DFT results

K2CuBr (Cmcm) by GGA-PBEsol → E_f -0.69 eV per atom
Ti3Al2 (R-3m) by DFT-LDA (remark: doubtful) → E_f -0.31 eV per atom